Task: estimate the HSE06-D3(BJ)//r2SCAN+rVV10 result for the etch step (*O)HfF3 + H2O(g) → *OH + HfF3(OH)(g) (H2O breaking the last Hf-O back bond; once the site has reacted with 2 HF; Hf in place of the reacting Si atom; the site also has a dative bond to *OH) on hydroxylated α-cristobalite SiO$_2$(101) (4.9 OH/nm², single silanols) (in-plane cell area of 1.63 nm²) (remark: the reference surface relaxed to a lower form; the saddle covers only part of the step).
Answer: computed E$_{gap}$ (thin slab, incl. surface states, TS) 7.28 eV

Q: What does r2SCAN+rVV10 give for the etch step (*Ge)(*GeF)GeF2 + HCl(g) → (*Ge)GeClF2 + *GeHF (HCl breaking the Ge-Ge chain bond; once the site has reacted with 1 F2) on Ge(110) with a single fluorine atom chemisorbed on each first-layer germanium atom (in-plane cell area of 1.36 nm²) (remark: its k-points omit Γ, so the gap may be too wide)?
A: The computed electronic gap of the starting thin slab model, counting surface states is 2.00 eV, the computed E$_{gap}$ (thin slab, incl. surface states, TS) is 0.85 eV and the computed post-reaction thin-slab bandgap (products adsorbed, surface states included) is 1.89 eV.